Calculated properties

Crystal  Space group  Method  Energy relative to the composition-weighted average of KZnInCl6 and KZnScCl6 in their P312 forms [meV/atom]
K2Zn2ScInCl12  C2, #5  hybrid DFT (HSE06)  -0.027